Calculated properties

Within r2SCAN, Hf2ZrO6 [No. 164] (fixed Hf2TiO6 cell) is found to have an average electron effective mass of 0.92 m_0.